Computed values

GaN, scandium–manganese defect pair (ScGa–MnGa), charge +2, spin 1, about Cs symmetry, nucleus: Ga with 4 N at 1.92 to 2.04 Å, 3.2 Å from the atom with the most spin, mean of 2 alike / r2SCAN on HSE06 geometries / ⁶⁹Ga nuclear quadrupole coupling eQV_zz/h 27.3 MHz / spin-up minus spin-down electron count in the atom's Voronoi cell 0.009 electrons
Ru monomer at an A step (square microfacet) on Ru(0001), with Zn at every third edge site / transition-state theory on r2SCAN+rVV10 with PBEsol's prefactor (remark: this method missed its lab check on barriers; the adatom is metastable, as it's lower once it enters or rearranges the surface; the slab's magnetism may be an artefact; the added element's arrangement is assumed; the prefactor is assumed, and may be tenfold off) / Γex per path for step descent at 25 °C 110000 s⁻¹